Calculated properties

Task: estimate the RPBE//rev-vdW-DF2 result for CH$_{2}$CH* → CH$_{2}$C* + H* on the Al-terminated NiAl(100) surface.
Answer: activation barrier from the adsorbed reactant 1.52 eV

Q: What does r²SCAN+rVV10 give for the band of the antisymmetric Hf-O stretch of OH bonded to two Hf (mixed with the antisymmetric Hf-O stretch of O bonded to two Hf and Mo; 2 modes per cell) at the reacting site before the step O-H* + O-MoO2Cl* → (O)2MoO2* + HCl (earlier: MoO2Cl2 binds at O-H and loses Cl as HCl) on hydroxyl-covered monoclinic HfO$_{2}$(001) with 7.6 bridged OH groups per nm² (1.1 nm² cell)?
A: The mean length of the stretching bonds is 2.088 Å and the Cartesian force constant between the bond's two atoms (along the bond) is 7.1 eV/Å².